Simulation summary

According to r²SCAN, NpNi<sub>2</sub>Si<sub>2</sub> [I4/mmm, No. 139] (remark: doubtful: the cell isn't fully relaxed) has a total magnetic moment per atom of 0.0 μB per atom.
At the rev-vdW-DF2 level, TiPt4S3Se7 [P3m1] shows a volume per atom of 20 Å^3/atom.
According to PET-OMat-S (machine-learned potential), Lu<sub>2</sub>ZnNi<sub>2</sub> [Immm, No. 71] (-4.5% [100] uniaxial strain) has an E<sub>strained</sub> − E<sub>unstrained</sub> of 8.385 meV per atom and a longitudinal stress in uniaxial tension (+) or compression (−) of -2.899 GPa.
At the PBEsol level, MnFeGe [Pmmn, No. 59] (under biaxial strain of +2.4% in the (001) plane) shows a total magnetic moment per atom of 1.6 μB per atom.
At the r²SCAN level, KInI3 [R-3] shows a volumetric mass density of 3.966 g/cm3, a mean nearest-neighbour distance of 3.118 angstrom, a unit cell dimension a of 8.669 angstrom, a length of lattice vector c of 20.64 angstrom and an I-site bond distance averaged over the first neighbor shell of 2.957 angstrom.
According to r2SCAN+D3(BJ), CH3PbNO [Pnma] has a formation energy per atom of 0.0 eV per atom.
According to PET-OMat-S (machine-learned potential), MgSiBi<sub>2</sub> [P4/mmm, No. 123] has an elastic modulus C<sub>44</sub> of 4.41 GPa, a Poisson's ratio ν<sub>H</sub> in the Hill approximation of 0.416, a polycrystalline longitudinal sound velocity of 2.899 km s⁻¹, a speed of sound (shear waves, polycrystal) of 1.100 km s⁻¹ and a θ<sub>D</sub> from the mean sound velocity of 125.7 K.
At the PBEsol level, Mn<sub>4</sub>CoIr<sub>7</sub> [C2, No. 5] (using the Ru<sub>4</sub>CoIr<sub>7</sub> cell parameters) (remark: doubtful) shows a total magnetic moment per atom of 0.5 μB per atom.